DFT results

With r²SCAN, we obtain for the (V_O + H) complex near the SiO2/Si0.75Ge0.25(110) interface with Si0.75Ge0.25 coherently strained to Si (0.3 Å into the amorphous SiO2 from interface 1) (remark: one site in one model; not checked against measurements) a binding energy (positive if bound) relative to a free H atom (charge 0 before and after) of 1.61 eV, a binding energy (positive if bound) relative to a free H atom (Fermi level at the VBM of Si0.75Ge0.25) of 1.75 eV, a binding energy (positive if bound) relative to a free H atom (Fermi level at mid-gap of Si0.75Ge0.25) of 1.61 eV and a binding energy (positive if bound) relative to a free H atom (Fermi level at the CBM of Si0.75Ge0.25) of 1.61 eV.